Computed values

MACE-MPA-0 (machine-learned potential) gives HfZr3VN5 [I4mm] (remark: not the ground state) a volume of 11.6 Å³ per atom.

r2SCAN gives SrPt2SnAs (010) [P21/m, #11] (4.5 Å thick layer) a work function of 3.55 eV.

HSE06 predicts that Hf3Zr2C2N3 (110) [I4mm, #107] (4.6 Å thick layer) has a computed band gap of 0.00 eV.

HSE06 gives a neutral Cu interstitial in FeAs2O [Pmc21] (32-atom cell, from the pure elements) (remark: doubtful: it includes the strain energy of another functional's geometry) a formation energy of 1.59 eV.

r2SCAN predicts that Ga3AlAs2Sb2 [Cmm2, #35] has a lattice constant a of 8.354 Å, a lattice constant b of 8.356 Å and a lattice constant c of 5.917 Å.

HSE06 predicts that C_i (q = 0) in Mg6Ir [Cmcm, #63] (supercell of 42 atoms, under iridium-rich conditions) (remark: doubtful: it includes the strain energy of another functional's geometry) has a formation energy of 1.48 eV.

rMS-RPBEl predicts that Bi_Sb in La5Ir2Sb [Fmmm, #69] (1 out of 4) has a density of states within about 0.4 eV of the Fermi level of 0.894 states/eV per atom.

PBEsol predicts that CaMnF6 (001) [Fm-3m, #225] (8.1 Å thick layer) has a surface energy of 0.26 J/m².